Calculated properties

IrCoSi2 (space group P2_1), (100) face, 4.6 Å thick layer
functional: PET-OMat-S (machine-learned potential)
surface energy: 1.58 J/m²

face-centered cubic Zr, (001) face, 6.8 Å thick layer
functional: EAM (force field)
surface energy: 1.37 J/m²
lab value: Zr (α (hcp), P63/mmc): mean surface energy 1.9 J/m²

hcp Cu, (10-11) face, 9.8 Å thick layer
functional: PBE
surface energy: 1.38 J/m²
lab value: Cu (Fm-3m): mean surface energy 1.65 J/m²

Cd3S2Se (space group Imm2), (010) face, 12.6 Å thick layer
functional: SCAN
remark: doubtful: it includes the strain energy of another functional's geometry
surface energy: 0.46 J/m²

CsCl-type IrAl, (110) face, 8.5 Å thick layer
functional: PET-MAD-S 1.6 (machine-learned potential)
surface energy: 2.25 J/m²

Au3CuSn4 (space group C2/m), (100) surface, 10.8 Å film
functional: PET-OMAD-S (machine-learned potential)
surface energy: 0.95 J/m²

Nb, (311) face, 4.5 Å thick layer
functional: PET-OMAD-S (machine-learned potential)
surface energy: 2.53 J/m²
lab value: Nb (Im-3m): mean surface energy 2.1 J/m² (high temperature, near melting point)

WMoC2 (space group Imm2), (100) face, 5.8 Å thick layer
functional: PET-OMAD-S (machine-learned potential)
surface energy: 3.75 J/m²